Within HSE06, monoclinic NaLa2TaO6 [P2_1/c] is found to have a calculated E_gap of 5.7 eV.

Within r2SCAN, monoclinic Bi4O4Se3 [Cm] is found to have a calculated E_gap of 0.9 eV.